Simulation summary

trigonal Y3CuAl3Si2 [P31m], Sn dopant on an Al site, 1 out of 9 by r2SCAN+SOC (remark: doubtful: it includes the strain energy of another functional's geometry) → substitution energy 0.41 eV
rhombohedral Pd2Zn3 [R-3m], In dopant on a Zn site (next to 6 Pd and 8 Zn), 1 out of 21 by r2SCAN+SOC → density of states within about 0.4 eV of the Fermi level 0.218 states/eV per atom
triclinic Zn3CdHg2S6 [P1] by DFT (LDA) (remark: doubtful: it includes the strain energy of another functional's geometry) → energy of mixing from Cd2HgS3 and Zn2HgS3 in the Cmc21 structure 5.468 meV/atom
CuTeSe [P213], P substituting for Se, 12.5% P by v2-sregTM → density of states within about 0.4 eV of the Fermi level 0.622 states/eV per atom
monoclinic InGa2Te3 [Cm], sheet, layer count 2 by HSE06+D3(BJ) → calculated band gap 1.89 eV
orthorhombic MnFeCo4Pd2Ni8 [Fmmm] by DFT-r2SCAN (remark: doubtful: it includes the strain energy of another functional's geometry) → formation energy -0.03 eV per atom
orthorhombic V2Pd3Au3 [Fmmm] by SevenNet-0 (machine-learned potential) → shear modulus (Hill average) 41.94 GPa, Young's modulus (Hill average) 115.3 GPa, highest zone-centre vibration of the computed cell 195.7 cm⁻¹, Poisson's ratio (Hill average) 0.375, longitudinal speed of sound in a polycrystal 3.998 km/s, transverse speed of sound in a polycrystal 1.790 km/s
cubic Np4SO3 [Pm-3m], Br dopant on a S site, 1 out of 4 by DFT-PBEsol → net spin moment of the cell 53.86 μB, largest spin moment on one atom 3.192 μB
Y5GeTe4 [I4/m], (001) surface, 6.0 Å film by PET-OMAD-S (machine-learned potential) → surface energy 0.48 J/m²
(110) tetragonal AgIn2Sn2 surface [I4mm], 11.5 Å thick film by DFT-r2SCAN → density of states within about 0.2 eV of the Fermi level 0.396 states/eV per atom
orthorhombic Fe3Ga2Ge4 [Cmcm] by DFT-HSE06 → calculated band gap 0.00 eV
cubic Ba4S3O [P-43m] by DFT-HSE06 → mean electron effective mass 0.41 electron masses
IrCo2Al3 [P4/mmm] by optB88-vdW → density of states within about 0.4 eV of the Fermi level 0.375 states/eV per atom, spin polarisation near the Fermi level 10.53 %, largest spin moment on one atom 0.157 μB
triclinic TeSeF [P-1], sheet, layer count 3 by DFT (LDA) (remark: doubtful) → work function 5.72 eV
SnGe11 [Pm], neutral Ge vacancy (site 9 of 11), 24-atom cell, Sn-rich by DFT-PBEsol → formation energy 1.83 eV
(110) tetragonal Nb5Mo4Al surface [P4/mmm], 9.1 Å thick film by DFT-r2SCAN → density of states within about 0.2 eV of the Fermi level 0.794 states/eV per atom
CaAg4P2 [P42/mnm], (001) surface, 6.1 Å film by DFT-r2SCAN → mean distance to the nearest neighbour 2.537 Å, distance between the film's outermost nuclei 4.645 Å, shortest distance between two atoms 2.459 Å
tetragonal NiCu [I41/amd] by DFT-PBEsol → calculated band gap 0.00 eV
(100) tetragonal HfNbSn surface [I4/mmm], 6.0 Å thick film by DFT-r2SCAN → density of states within about 0.2 eV of the Fermi level 1.174 states/eV per atom
ScPtAgZn [F-43m] by DFT (LDA) → density of states within about 0.2 eV of the Fermi level 0.509 states/eV per atom, mean Fermi velocity 6.383 10⁵ m/s
monoclinic Hf2Zr3C2N3 [Cm], neutral Zr-on-Hf antisite defect (next to 6 N), relative to the pure elements, supercell of 30 atoms by r2SCAN+SOC (remark: doubtful: it includes the strain energy of another functional's geometry) → formation energy -0.12 eV
monoclinic TaNi2S3 [P21/m] by r2SCAN+D3(BJ) → calculated band gap 0.00 eV
monoclinic WAl4 [Cm], Sn dopant on an Al site (site 2 of 7), 1 out of 24 by DFT-r2SCAN → density of states within about 0.4 eV of the Fermi level 0.255 states/eV per atom
(110) cubic MnAu2Zn surface [Fm-3m], 8.9 Å thick film by optPBE-vdW (remark: doubtful: it includes the strain energy of another functional's geometry) → surface energy 1.04 J/m²
trigonal Pu2Ir [P31m], Al dopant on an Ir site (site 2 of 2), 1 out of 9 by DFT-PBEsol → lattice constant a 7.412 Å, lattice constant c 4.229 Å, mean distance from the doped site to its 9 nearest neighbours 2.992 Å, change in volume per atom 0.869 %
ScPdAuZn [F-43m], (110) surface, 9.0 Å film by DFT-r2SCAN → mean distance to the nearest neighbour 2.638 Å, distance between the film's outermost nuclei 7.780 Å, shortest distance between two atoms 2.559 Å
(001) tetragonal ScMnGe surface [P4/nmm], 13.4 Å thick film by DFT-HSE06 → calculated band gap 0.00 eV
TaIr2Ga [I4/mmm], (100) surface, 6.0 Å film by DFT-HSE06 (remark: doubtful: it includes the strain energy of another functional's geometry) → surface energy 2.99 J/m²
triclinic Sr2ZnGeN [P-1], neutral Zn vacancy, relative to the pure elements, supercell of 30 atoms by vdW-DF-C09 (remark: doubtful: it includes the strain energy of another functional's geometry) → formation energy 0.25 eV
(100) tetragonal ZrPS surface [P4/nmm], 5.3 Å thick film by DFT-r2SCAN → surface energy 1.19 J/m²
monoclinic In3Ga2P2Sb3 [C2], Si dopant on a Ga site, 1 out of 6 by r2SCAN+rVV10 (remark: doubtful) → substitution energy 1.54 eV
Cu3Au-type MnPt3, Fe dopant on a Mn site, 1 out of 8 by DFT-r2SCAN → spin polarisation near the Fermi level 14.22 %, net spin moment of the cell 35.32 μB, largest spin moment on one atom 3.999 μB